According to LAK on r2SCAN geometries, an In atom (bonded to 6 O at 2.10 to 2.31 Å) in non-crystalline In-Ga oxide of metal composition In:Ga = 2:1 (defect-free, quenched sample 8) (remark: such values missed their lab check, which had only other elements; a learned potential made the glass) has a ¹¹⁵In C_Q of -155 MHz.
According to r2SCAN on HSE06 geometries, Nb on Hf's site next to a vacancy of O in monoclinic HfO2 [P21/c] (charge +2, spin 1/2, on the O site with 3 Hf at a mean 2.08 Å, about C1 symmetry, nucleus: O with 3 Hf at 2.17 to 2.24 Å and 1 Nb at 2.18 Å, 2.18 Å from the atom with the most spin) has a ¹⁷O quadrupolar coupling constant C_Q of 0.63 MHz and a spin density integrated over the atom's Voronoi cell of 0.018 electrons.
At the r2SCAN on r2SCAN+rVV10 geometries level, a Zr atom (bonded to 3 N and 5 C, and to O of the surface) of intact adsorbed ZrCp(NMe2)3 on dried a-SiO₂ with strained, exposed Si atoms and 1.4 free OH groups per nm² (coverage 0.69 per nm²) (remark: one small patch, and a learned potential made the glass; the surface is metastable, as it has a lower form; partly dissociated, with a bond stretched by over 18%; at best metastable, as a reacted form is lower) shows a net Bader charge of the zirconium atom in the ground state of 2.31 e, a Bader atomic charge q(Zr) in the core-hole final state, hole charge counted of 2.17 e and a Bader electrons gained by the adsorbate upon core-hole creation (overestimates the charge transfer) of 0.22.
At the RPBE on rescaled r2SCAN geometries level, a free-standing 0.83 nm diameter [100] nanowire of OsAl [Pm-3m] (12 atoms per repeat, as Al6Os6, 300 K, current along the wire) (remark: not checked against measurements; functionals differ widely on its moments; its moments gain little, and may vanish with more k-points) shows a G_ball of 8.73 G₀, a ballistic conductance per unit cross-sectional area of 1.23 ×10¹⁵ S/m², a Sharvin conductance per unit area relative to the bulk value of 0.994 and a bulk-normalized conductivity (CRTA, same τ as bulk) of 0.580.
According to PBE0-D3(BJ)//ωB97X-D3(BJ), the gas-phase dissociative ionization e⁻ + SeMePh → SeMe + Ph⁺ + 2 e⁻ (remark: not checked against measurements) has a thermochemical reaction threshold ΔE(0 K) of 11.36 eV.
At the r2SCAN ΔSCF on r2SCAN+rVV10 geometries level, a C atom (in C4H13AlNO; bonded to 3 H and N; one of 2 alike) of the adsorbed product of the step O-AlH2(NEtMe2)* + H2O → O-AlH(OH)(NEtMe2)* + H2 (earlier: AlH3(NEtMe2) binds at O-H and loses H as H2) on hydroxylated α-Al₂O₃(0001) surface with 15.3 bridging OH groups per nm² (coverage 0.73 per nm²) (remark: not checked against measurements; the product may have lower forms) shows a core-level C 1s binding-energy shift (relative to C bonded to 3 H and N in gaseous AlH3(NEtMe2)) of -2.19 eV, an initial-state part of the C 1s shift (relative to C bonded to 3 H and N in gaseous AlH3(NEtMe2)) of -1.30 eV and a final-state (screening) part of the C 1s shift (relative to C bonded to 3 H and N in gaseous AlH3(NEtMe2)) of -0.89 eV.
According to DFT-r2SCAN, Rh on Mo's site in MoP [P-6m2] (remark: not checked against measurements) has a dissolution energy of Rh with elemental bulk Rh and Mo as reference states of 1.12 eV.
At the HSE06 + transition-state theory with a kT/h prefactor level, a near-interface Si dangling bond backed by three Si, HfSiO₄ on Si(001) (0.6 Å into the Si from interface 1, the upper (001) face of Si against HfSiO4, total charge 0, reaction: Si-H → bare Si + H on a nearby anion) (remark: one path at one site in one model; this method missed its lab check) shows a log10 of the ZPE-corrected forward rate constant in s⁻¹ at 125 °C of -10.5 and a log10 of the ZPE-corrected forward rate constant in s⁻¹ at 400 °C of -0.7.
According to RPBE//rev-vdW-DF2, the reaction Ti(CH3CH(CH2)O)(CH3CH(CH3)O)3* → Ti(CH3CH(CH3)O)3* + CH3CH(CH2)O* on Si/Ti-terminated Ti5Si3(0001) (remark: the program warned about an electronic state; the barrier may be too low, as DFT didn't follow the whole path; the top lies below the separated reactants or products) has a forward activation barrier from the adsorbed reactant of -0.02 eV.
At the ωB97M-V//r2SCAN+rVV10 level, the ligand transfer F* + B(CH3)3 → CH3* + BF(CH3)2, which hands CH3 to a top Mg atom (originally bonded to 5 F) on MgF2(110) (1.58 nm² cell) (remark: not checked against measurements; the product has a lower form) shows a ΔE_rxn (separated reactants → separated products) of 2.33 eV and a desorption energy (E_des) of the gas-phase product of 1.15 eV.
At the rev-vdW-DF2 level, the reaction SiHCl3* → SiCl3* + H* on Si-terminated tetragonal WSi2(112) precovered with 12.9 O per nm² (1.24 nm² cell) (remark: not checked against measurements; the surface itself rearranges; may include a further rebuilding of the surface) shows a reaction energy at infinite separation of the adsorbed species of -0.34 eV.
At the PBEsol on r2SCAN geometries level, diffusion of interstitial W in hafnium diboride (HfB₂) [P6/mmm, #191] (remark: not checked against measurements; a lower path may be missing) shows an in-plane migration barrier, (001) plane of 2.21 eV, an upper bound on the migration barrier for three-dimensional diffusion of 2.61 eV and a migration barrier for purely interstitial diffusion, without occupying a host lattice site of 1.85 eV.
According to r2SCAN with semicore states, a Ga atom (bonded to 5 O at 1.85 to 2.08 Å) in a-InGaZnO (In:Ga:Zn = 3:2:1) (defect-free, quenched sample 4) (remark: such values missed their lab check; a learned potential made the glass) has a ⁷¹Ga quadrupole coupling constant (C_Q) of -29.6 MHz.
According to LC-ωPBE-D3(BJ)/SMD//B3LYP-D4, Hf–O bond cleavage in HfF₃-OHf(OH)₃ (a cluster model of HfO₂) by HF in aqueous solution (3 further explicit waters, etchant at 1 mol/L, a path on which the metal first binds the new group) (remark: this method missed its lab check; includes the metal's uptake of water; the metal may hold too few waters; forms with a further bridge, which can be much lower, were left out) has a complexation free energy at 25 °C (reactant complex minus separated reactants) of -107.7 kJ/mol, a free energy of TS1 (Hf–F formation with H transfer) relative to the isolated reactants at 25 °C of -81.8 kJ/mol, a G_rel of the intermediate after coordination of a new non-water ligand to the metal and before bond cleavage (25 °C, reference: separated reactants) of -169.7 kJ/mol, a G_rel(TS2) at 25 °C (Hf–O bond rupture, isolated reactants = 0) of -104.1 kJ/mol and a product-complex free energy at 25 °C, referenced to the free reactants of -127.7 kJ/mol.
At the DFT-HSE06 level, a Si monovacancy near the interface between Si₂N₂O and Si(001) (3.5 Å into the Si from interface 2, at a site bonded to 4 Si) (remark: one site in one model; a nearby site is lower; a lower state of another sort isn't counted; includes a wider rearrangement of the stack; the carrier is trapped on other atoms nearby; its rebonding leaves an atom further out short of a bond; not converged with the cell's size; this method missed its lab check) shows a U_eff = E(q+1) + E(q−1) − 2E(q) at q = 0 of 0.37 eV.
At the DFT-r2SCAN level, an O atom (neighbours Ga at 1.86 Å (which has 5 O), Ga at 1.91 Å (5 O), Zn at 2.03 Å (4 O); 2.8 Å from the defect) at an O vacancy holding one H (charge +1; as H on metal; the missing O was bonded to 1 In, 1 Ga and 1 Zn; nearest metals In at 1.7 Å, Zn at 2.1 Å, Ga at 2.4 Å, In at 3.2 Å and In at 3.4 Å) in a-InGaZnO (In:Ga:Zn = 2:3:1) (remark: such values missed their lab check; a learned potential made the glass; includes a lasting rearrangement of the glass) shows a ¹⁷O quadrupole coupling C_Q (eQV_zz/h) of 6.67 MHz and an electric field gradient asymmetry parameter of 0.32.